First-principles data

[r2SCAN] ScNi9Al2 [P4/mmm]: magnetic moment = 0.19 μB/atom
[r2SCAN] CuPt9Mn2 [P4/mmm, no. 123]: magnetic moment = 0.00 μB/atom